Calculated properties

compound; space group; functional; remark; result
CdCu2GeSe2Te2; C2; HSE06; -; "calculated least direct gap 0.74 eV; calculated band gap with spin-orbit coupling 0.61 eV"
CoNi2Ta; Amm2; the RPA on formation and cohesion (on r²SCAN's orbitals); from ferromagnetic hcp Co; formation energy by the RPA -0.25 eV per atom
TaMoN; P4/nmm; linear response in r²SCAN; -; electron-phonon coupling λ in r2SCAN 0.41
AcO4V; I41/a; r²SCAN; -; formation energy -3.29 eV/atom
melilite-type MgO7Si2Sr2(101) surface; -; r²SCAN; -; surface energy 1.07 J/m2
As2Zr3; Pnma; r²SCAN; -; "density 6.96 g/cm³; energy above competing phases -20 meV/atom; cohesive energy 5.76 eV/atom; states at Fermi level 0.52 per eV per atom"
AlBaInTe4; P4/nbm; r²SCAN+rVV10; -; "shear modulus 14 GPa; Young's modulus 35 GPa"
Y2Te5O13; P-1; r²SCAN+U; -; bulk modulus 38 GPa
Mg2P4SiSn; I-4; r²SCAN; -; "density 2.90 g/cm³; energy above competing phases 4 meV/atom; cohesive energy 3.58 eV/atom"
AlLu2Ni2; Immm; r²SCAN; -; "density 9.39 g/cm³; energy above competing phases -14 meV/atom; cohesive energy 4.89 eV/atom; states at Fermi level 0.53 per eV per atom"
HfMgO3; R-3; HSE06; -; calculated band gap 6.75 eV
As4HgMgSn2; I-4; G0W0 with spin-orbit coupling; -; calculated band gap 0.31 eV